β-Si3N4(0001) with 6.0 NH2 and 6.0 NH per nm², Hf atom (in AlCl2H5HfN3; bonded to 3 N, and to 4 N of the surface) of the adsorbed product of the step Hf-N-H* + AlCl3 → Hf-N-AlCl2* + HCl (earlier: HfCl4 binds at N-H and loses Cl as HCl, then NH3 replaces the grafted group's Cl with NH2, releasing HCl (three times)), coverage 0.67 per nm² by PBEsol ΔSCF on r2SCAN+rVV10 geometries (remark: not checked against measurements; the product may have lower forms; less sure for a transition metal in a compound) -> core-level Hf 4f7/2 binding-energy shift (relative to Hf bonded to 4 Cl in gaseous HfCl4) -4.87 eV
SnH(OH) + H⁻ channel of DEA to gaseous SnH2(OH) by r2SCAN-D4//ωB97X-D3(BJ) (remark: not checked against measurements) -> thermochemical threshold energy at 0 K 0.93 eV
the gas-phase dissociation Nb(NtBu) → Nb + NtBu by PBE0-D3(BJ)//ωB97X-D3(BJ) (remark: not checked against measurements) -> bond dissociation energy at 0 K 5.09 eV
c-silicon, N_Si, off-centre N configuration, q = -1, n_def = 1 × 10^20 cm^-3, phonon–electron scattering omitted by HSE06 (partly with r2SCAN force constants) + T-matrix and Boltzmann transport (remark: the same calculation in r2SCAN missed its lab check on dopants that give free carriers; from a small supercell, whose images affect the defect strongly) -> lattice thermal conductivity at 300 K (free paths limited by boundaries to 20 nm) 12.7 W/(m K), lattice thermal conductivity at 300 K (free paths limited by boundaries to 100 nm) 23.1 W/(m K), lattice thermal conductivity at 300 K (free paths limited by boundaries to 1000 nm) 35.2 W/(m K)
SiH2N(C(CH3)(NCH3))(CH3) surface species on copper (111) by RPBE//rev-vdW-DF2 (remark: the same calculation in rev-vdW-DF2 missed its lab check) -> formation energy (against CH4(g), NH3(g), SiH4(g) and H2(g)) 5.43 eV
amorphous oxide with a metal composition of In:Ga:Zn = 3:1:2, O atom (bonded to 3 In and 1 Zn; 2.99 Å from the defect) at an O vacancy holding one H (charge -1; as H on metal; the missing O was bonded to 2 In and 1 Ga; nearest metals In at 2.0 Å, In at 2.3 Å, Ga at 2.4 Å, Ga at 3.0 Å and Zn at 3.5 Å) by r2SCAN (remark: such values missed their lab check; a learned potential made the glass; metals trap two of the electrons, and in HSE06 such forms are almost never as stable as charge +1) -> quadrupole coupling C_Q of ¹⁷O 4.01 MHz, field-gradient asymmetry η 0.32
alpha-gallium nitride, (Si_Ga + N_i) complex, charge 0, Cs symmetry, local vibrational mode: the 6th highest of 11 by r2SCAN (remark: may lie within the host's longitudinal optical band) -> isotope shift of the harmonic wavenumber (³⁰Si in place of ²⁸Si at the defect's Si) -4.5 cm-1, isotope shift of the harmonic wavenumber (¹⁵N in place of ¹⁴N at an N 1.79 Å from the defect's Si) -10.4 cm-1
OH⁻ formation from gaseous TaCl3(OH) by electron-induced ion-pair dissociation, leaving TaCl3⁺ by PBE0-D3(BJ)//ωB97X-D3(BJ) (remark: not checked against measurements) -> thermochemical threshold energy at 0 K 10.79 eV